Within rev-vdW-DF2, C$_{2}$H$_{4}$* + O* → CH$_{2}$CH* + OH* on Ru(0001) is found to have a r(C···H) of the scissile bond in the transition structure of 1.51 Å, a transition-state H–O distance for the bond being formed of 1.28 Å, a ν‡ (magnitude of the imaginary frequency, fixed slab) of 1571 cm⁻¹, a transition-state net Bader charge of the adsorbate of -1.03 e and a ZPE correction to the forward barrier of -0.15 eV.
Within rev-vdW-DF2, the CH(a) + O(a) → OH(a) + C(a) step at the rhodium (111) surface is found to have a r(C···H) of the scissile bond in the transition structure of 1.35 Å, a transition-state H–O distance for the bond being formed of 1.33 Å, a ν‡ (magnitude of the imaginary frequency, fixed slab) of 1653 cm⁻¹, a transition-state net Bader charge of the adsorbate of -0.92 e and a ZPE correction to the forward barrier of -0.13 eV.
Within rev-vdW-DF2, the reaction Mo((CH3)3CN)2(N(CH3)2)2* → Mo(CH3C(CH2)(CH3)N)((CH3)3CN)(N(CH3)2)2* + H* on Mo(110) precovered with 9.1 NH per nm² (surface cell area 1.75 nm²) (remark: the layer rearranges into a higher form than its reference, and a lower one may exist; getting through the layer probably has a higher barrier) is found to have a r(C···H) of the scissile bond in the transition structure of 1.48 Å, a ν‡ (magnitude of the imaginary frequency, fixed slab) of 933 cm⁻¹, a transition-state net Bader charge of the adsorbate of -1.09 e and a ZPE correction to the forward barrier of -0.01 eV.